Ti substituting for Ru at the Σ5 (210)[001] symmetric tilt grain boundary in CsCl-type RuAl (one solute atom per 1.19 nm²) was studied in DFT (r2SCAN) (remark: not checked against measurements), where its segregation energy from a substitutional site in bulk RuAl (negative if bound) (most stable site) equals -1.92 eV.